Simulation summary

Q: What does r2SCAN + defect scattering theory give for interstitial Al in LiAl [Fd-3m] (remark: not checked against measurements; may not be converged with the cell's size; a host atom left its site as it relaxed; another form has nearly the same energy)?
A: The residual resistivity in the dilute limit is 45.3 μΩ cm per at.%.